a mean-field microkinetic model on rev-vdW-DF2 (worse than guessing on published processes) predicts that three-step thermal ALD of Ir on the Ir(111) surface with sequential IrCl(CO)3, NH3 and H2 exposures (doses: 10 Pa for 2 s then 100 Pa for 10 s then 100 Pa for 10 s, with 5 s purges) (remark: this model missed its lab check; the model has no sink for the precursor's carbon, so any that stays limits growth; unlimited, CVD-like growth from an endless supply of gas) has a net growth per cycle (GPC) of Ir at 300 °C of 46 atoms/nm² and a net growth per cycle (GPC) of Ir at 400 °C of 2200 atoms/nm².

a mean-field microkinetic model on optB88-vdW//rev-vdW-DF2 (worse than guessing on published processes) predicts that thermally activated ALD of IrSi using IrH(PF3)4/SiCl4/H2 cycles on IrSi(011) terminated by silicon (cell edges b < a < c) (doses: 10 Pa for 2 s then 100 Pa for 10 s then 100 Pa for 10 s, with 5 s purges) (remark: this model missed its lab check; growth from the precursor alone may be false; some by-products' volatility is assumed; saturation is unsure, as dense layers rebuild the surface; no growth of IrSi, with solid IrP2 favoured; that may be false, as this functional puts deposition too far uphill; not yet steady) has a net growth per cycle (GPC) of Ir at 300 °C of 0.053 atoms/nm² and a net growth per cycle (GPC) of Si at 300 °C of 0.055 atoms/nm².